Simulation summary

Compound, Symmetry, Theory, Formation energy [eV/atom]
Dy2Ge2O7, Fd-3m, r²SCAN, -2.87
La5RhTe4, #129, r2SCAN+rVV10, -1.59
SrYMgTaO6, #2, r²SCAN, -3.39
TiAu, #129, r²SCAN, -0.41
Hf2ZrCN2, #71, r²SCAN, -1.68
Hg2Cd3Se3S2, #21, r2SCAN+rVV10, -0.53
Ni8Zn3GeSi12, #44, r²SCAN, -0.34
LaTa2Ru3, #123, GGA-PBEsol, -0.30